Computed values

With r2SCAN+rVV10, we obtain for LiN3H8 (C222_1, #20) an energy offset between the first and second valence bands of 0.00 eV.

Calculations on CuHgSI (Pna21) with r2SCAN+rVV10 yield a shear elastic modulus of 13.2 GPa, an elastic modulus (E) of 35.6 GPa, a Poisson's ratio (μ) of 0.35, a density of 6.81 g/cm^3, a bulk modulus of 40.4 GPa and a universal anisotropy index A^U of 0.30. As measured, CuHgSI (orthorhombic, low-temperature) has a density of 6.71 g/cm³.